Computed values

1. Hf segregated at the Σ5 (310)[001] symmetric tilt grain boundary in fcc Cu, on a Cu site at a distance of 2.1 Å from the grain boundary plane, 1 solute atom per 0.81 nm² of boundary: r2SCAN meta-GGA (remark: this method missed its lab check) solute segregation energy, referenced to a substitutional site in bulk Cu (negative values favour segregation) -0.37 eV